Calculated properties

r²SCAN-D4//ωB97X-D3(BJ) gives the gas-phase dissociative ionization e⁻ + ZnMe(NHMe) → Zn(NHMe)⁺ + CH3 + 2 e⁻ (remark: not checked against measurements; a ground state's spin is unsure) a thermodynamic energy threshold E_thr at 0 K of 10.68 eV. r²SCAN+rVV10 gives polar orthorhombic (Pca21) Hf0.5Zr0.5O2 with Ca on 6.25% of the cation sites and compensating vacancies on 3.12% of the O sites (fully relaxed, single Hf15Zr15Ca2O62 SQS) an effective coordination number (ECN) of Ca of 5.9, an average bond length of Ca of 2.309 Å, an effective coordination number (ECN) of Hf of 6.6, an average bond length of Hf of 2.125 Å, an effective coordination number (ECN) of Zr of 6.5 and an average bond length of Zr of 2.139 Å. hybrid DFT (HSE06) predicts that wurtzite-type Al0.75Sc0.25N with indium substituted on 12.5% of the cation sites (fully relaxed, single Al30Sc12In6N48 SQS) has a stiffened longitudinal acoustic velocity along c of 8.46 km/s. DFT (r2SCAN) predicts that an O atom (bonded to 1 In and 2 Ga; 3.04 Å from the defect) at interstitial H (charge -1; as H on metal; nearest metals Zn at 1.6 Å, In at 2.1 Å, Ga at 2.4 Å, Ga at 3.1 Å and Ga at 3.2 Å) in amorphous In-Ga-Zn oxide (In:Ga:Zn = 1:3:2) (remark: such values missed their lab check; a learned potential made the glass; usually not the lowest form at this charge; includes a lasting rearrangement of the glass) has an electric quadrupole coupling constant C_Q of the O-17 nucleus of 5.38 MHz and an asymmetry parameter η of the electric field gradient tensor of 0.51.